DFT results

| formula | case | functional | mean distance from O to 4 Ga neighbours (for the defect's O) [Å] |
|---|---|---|---|
| GaN (gallium nitride) | O dopant on a N site, charge state +1, C_3v symmetry | PBEsol at r²SCAN's lattice | 2.032 |